First-principles data

Al3Ru4Ta (Im-3m); r2SCAN meta-GGA; bulk modulus B: 240 GPa
tetragonal CrO2(110)/β-Mo2N(001) interface; r2SCAN+rVV10; interface separation energy: 3.19 J/m²; shortest nearest-neighbour distance across the interface: 2.06 Å; contact potential: 2.25 eV
anti-ThCr2Si2-type La2BiO2(101)/cubic CdS(111)A interface, coincidence cell 2; r2SCAN+rVV10; shortest nearest-neighbour distance across the interface: 2.27 Å; potential step due to the interface dipole: -3.18 eV
SiC(110) [F-43m]/tetragonal ZnSnAs2(110) interface; r2SCAN+rVV10; interface separation energy: 1.66 J/m²; shortest nearest-neighbour distance across the interface: 2.07 Å; potential step due to the interface dipole: 0.307 eV
P-31c Ti3O(0001) on F-43m GaSb(111)B, fit 2; r2SCAN+rVV10 with HSE06 band edges (remark: this method failed a lab check: a barrier's change between two metals on one substrate); electron injection barrier: 0.699 eV; hole injection barrier: -0.0845 eV
orthorhombic BiF3(100) on cubic InP(111)A, coincidence cell 2; r2SCAN+rVV10 with HSE06 band edges; valence band step from InP to BiF3: -3.41 eV
cubic BaZrO3(100)/palmierite-type Ba3V2O8(0001) interface; r2SCAN+rVV10; interface separation energy: 0.867 J/m²; shortest nearest-neighbour distance across the interface: 2.18 Å; potential step due to the interface dipole: 2.21 eV
bcc Mo(111)/cubic CdF2(111) interface; r2SCAN+rVV10; shortest nearest-neighbour distance across the interface: 2.04 Å; potential step due to the interface dipole: -1.33 eV
bilayer with W0.5Mo0.5Se2 on top of PtS2; r2SCAN+rVV10; interlayer adhesion energy: 16.2 meV Å⁻²; interlayer spacing: 3.46 Å; interface dipole barrier: -0.103 eV
P63mc GaN(10-10) on Imma SiB3(110); r2SCAN+rVV10 with HSE06 band edges; valence band step from SiB3 to GaN: -0.748 eV; conduction band step from SiB3 to GaN: 0.262 eV
fcc Cu(110)/cubic SrMg(110) interface; r2SCAN+rVV10; interface separation energy: 2.28 J/m²; shortest nearest-neighbour distance across the interface: 2.60 Å; contact potential: 1.55 eV
cubic InSb(110) on tetragonal HgCdTe2(100) [zincblende (110)], coincidence cell 2; r2SCAN+rVV10 with HSE06 band edges; valence band step from HgCdTe2 to InSb: 0.448 eV; conduction band step from HgCdTe2 to InSb: 0.104 eV
P-3m1 MgCl2(0001) on P42/mnm CoF2(100); r2SCAN+rVV10 with HSE06 band edges; valence band step from CoF2 to MgCl2: -1.14 eV; conduction band step from CoF2 to MgCl2: 0.898 eV
hexagonal MoS2(0001)/chalcopyrite AgAlTe2(103) interface; r2SCAN+rVV10; interface separation energy: 0.231 J/m²; shortest nearest-neighbour distance across the interface: 2.66 Å; potential step due to the interface dipole: -0.208 eV
bilayer bismuth; r2SCAN+rVV10 (remark: this method failed a lab check: normal stiffness); normal stiffness Kn: 59.6 GPa/nm
Pm-3m AuZn(111) on P63/mmc BN(0001); r2SCAN+rVV10; shortest nearest-neighbour distance across the interface: 3.04 Å; potential step due to the interface dipole: 0.919 eV